crystal, symmetry, system, method, remark, result
intermetallic MgHfSn2 (10-10), "R-3m, #166", 5.7 Å film, GGA-PBEsol, doubtful, density of states within about 0.2 eV of the Fermi level 0.588 states/eV per atom
Sc2SbSe, P-6m2, -, LDA, -, density of states within about 0.2 eV of the Fermi level 0.482 states/eV per atom; mean Fermi velocity 4.034 10⁵ m/s